Computed values

wurtzite AlN (No. 186), Hf–N defect pair (Hf_{Al}–N_{i}), charge +1, spin 1/2, about C1 symmetry, nucleus: Al with 4 N at 1.86 to 1.93 Å, 2.35 Å from the atom with the most spin
functional: r2SCAN on HSE06 geometries
²⁷Al CQ: 12.2 MHz
Voronoi spin population of the atom: 0.018 electrons